Simulation summary

formula & space group & theory & refractive index at long wavelengths & electronic permittivity & refractive index at 589 nm & birefringence at long wavelengths & birefringence at 589 nm & Abbe number \\
\hline
FeO4V & I-4, #82 & r2SCAN+U shifted to the HSE06 gap & 1.79 & 3.20 & 1.87 & 0.009 & 0.012 & 13 \\